Computed values

HSE06 run on ordered Cs0.5Rb0.5K2TeH [#139] finished: calculated VBM–CBM gap = 3.2 eV
PBEsol run on Hf2N2S [Immm] finished: calculated VBM–CBM gap = 2.1 eV
PBEsol run on ordered Sn0.5Si0.5P [#122], using the ZnSiP2 cell parameters finished: calculated VBM–CBM gap = 0.0 eV
r²SCAN run on BiVO4 [#12] finished: calculated VBM–CBM gap = 2.9 eV
vdW-DF2 run on Ag2Sn3 [#164] finished: calculated VBM–CBM gap = 0.0 eV
HSE06 run on B19 WIr, -1.5% (100) biaxial strain finished: calculated VBM–CBM gap = 0.0 eV
HSE06 run on WRuAl [#107] finished: calculated VBM–CBM gap = 0.0 eV
DD-PBE0 run on Li2BaSe2 [#164] finished: calculated VBM–CBM gap = 3.8 eV